Simulation summary

r²SCAN+rVV10//rev-vdW-DF2 run on reaction 2 MoOCl3(g) + 2 SiH4(g) → Mo(s) + MoO2Cl2(g) + 2 SiCl2(g) + 4 H2(g) (remark: this method missed its lab check, putting depositions too far uphill) finished: ZPE-uncorrected reaction energy (electronic energies only) = 0.80 eV, Gibbs reaction energy at 200 °C, all gases at 1 bar each = -0.92 eV, Gibbs reaction energy at 300 °C, all gases at 1 bar each = -1.23 eV, Gibbs reaction energy at 400 °C, all gases at 1 bar each = -1.56 eV
r²SCAN+rVV10 run on clean copper (111) surface, reaction thiophene → C4H4S* (with its ring open), 0.88 nm² supercell finished: C–S separation at the saddle point for the bond that breaks = 2.22 Å, lower limit on the imaginary-mode wavenumber at the TS = 327 1/cm
transition-state theory on r²SCAN+rVV10 (no better than guessing on published processes) run on amorphous WO3 with 4.1 OH per nm² (a model of tungsten's native oxide) versus amorphous Si3N4 with 4.3 NH2 and 4.3 NH per nm², initial uptake of tris(acetylacetonato)ruthenium with no inhibitor, precursor supplied at 10 Pa (remark: this method missed its lab check on sticking probabilities; first steps on ideal surfaces, not a film's selectivity; one patch of a glass that a learned potential made; the slab has a lower form; this approach missed its lab check on selectivity; uptake on oxidised W may be too high) finished: decimal log of the ratio of uptake rates on oxidized W and on Si3N4 at 150 °C = 13.9, decimal log of the ratio of uptake rates on oxidized W and on Si3N4 at 250 °C = 11.4, decimal log of the ratio of uptake rates on oxidized W and on Si3N4 at 350 °C = 9.6
HISS run on near-interface oxygen vacancy in a-Al2O3/a-InGaZnO4, d = 3.9 Å from interface 2 into a-InGaZnO4, first shell 3 Ga / 1 Zn, E_F = E_V (a-InGaZnO4), μ ref. O2 molecule (remark: one site in one model; an unsure charge correction; not checked against measurements) finished: defect formation energy in charge state +1 = 1.27 eV